Calculated properties

According to r²SCAN+rVV10, K2MnAsCl in P4/nmm, No. 129 has a m_e* of 0.37 m_0.
According to r²SCAN, Ba2BeSi3 in P-6m2 has a heat of formation of -0.32 eV per atom.
According to r²SCAN+rVV10, calibrated, antimony tribromide (SbBr3) in P6_3/mcm, No. 193 has an isomer shift δ(¹²¹Sb) of -9.71 mm/s.
At the PBEsol level, Li5Pt4 in P-3m1, No. 164 shows a D_calc of 10.85 g/cm^3 and a total DOS at the Fermi energy of 0.30 per eV per atom.
At the r²SCAN level, MgCd(SCN)4 in P21 shows an atomic volume of 29.1 A^3/atom.
At the r²SCAN+rVV10 level, Ba3Sn6As4S15 in R3m shows an atomic volume of 26.3 A^3/atom.
According to an independent-particle absorption spectrum (r²SCAN+rVV10, shifted to HSE06's gap), Tl2BiF5 in Amm2, No. 38 (gap: HSE06, wavelength: 589, thickness: 500) has a theoretical absorption onset relative to the band gap of 0.31 eV, a spread in the absorption edge across light polarizations of 1.06 eV, an absorption coefficient at 589 nm of 0.00 per μm, a maximum theoretical power conversion efficiency (PCE) of a solar absorber layer 500 nm thick of 0.0 %, a 589 nm refractive index of 1.97 and a birefringence Δn at 589 nm of 0.181.
At the r²SCAN+rVV10 level, KTaWO6 in Ima2, No. 46 shows a magnetic moment per atom of 0.00 μB/atom.